Simulation summary

Within DFT (r2SCAN), substitutional niobium on the hafnium site adjacent to substitutional strontium on the hafnium site in baddeleyite-type hafnium(IV) oxide (in its lowest form at each charge) (remark: the supercell may bias an open shell's anisotropy; not checked against measurements) is found to have a minimum eigenvalue of the elastic dipole tensor P(q = -2), electron chemical potential at the VBM (positive for a defect that expands the host) of 10.0 eV, a middle eigenvalue of the elastic dipole tensor, charge state -2, E_F at the valence band maximum (positive for lattice expansion) of 15.8 eV and a most positive principal value of the elastic dipole tensor for charge state -2, Fermi level pinned at the VBM (positive for an expansive defect) of 24.1 eV.
Substitutional carbon on the nitrogen site adjacent to substitutional gallium on the aluminum site in aluminium nitride (AlN) (in its lowest form at each charge) was studied in DFT (r2SCAN) (remark: not checked against measurements), where its minimum eigenvalue of the elastic dipole tensor P(q = +1), electron chemical potential at the VBM (positive for a defect that expands the host) equals 2.9 eV, its middle eigenvalue of the elastic dipole tensor, charge state +1, E_F at the valence band maximum (positive for lattice expansion) equals 8.6 eV and its most positive principal value of the elastic dipole tensor for charge state +1, Fermi level pinned at the VBM (positive for an expansive defect) equals 12.0 eV.